Calculated properties

| formula | symmetry | experimental value | method | result |
|---|---|---|---|---|
| rock-salt strontium monoselenide | - | density = 4.54 g/cm³, a = 6.23 Å (cF8) | GGA-PBEsol | mass per unit volume 4.665 g/cm^3; average nearest-neighbour interatomic distance 3.095 Å; lattice constant a 6.190 Å; mean bond length between the Sr site and its 6 nearest neighbours 3.095 Å |
| cubic B$_{4}$Sb$_{3}$P | P$\bar{4}$3m | - | GGA-PBEsol | mass per unit volume 5.659 g/cm^3; average nearest-neighbour interatomic distance 2.106 Å; lattice constant a 5.052 Å; average distance between P and its 4 nearest neighbours 2.020 Å; average distance between Sb and its 4 nearest neighbours 2.249 Å |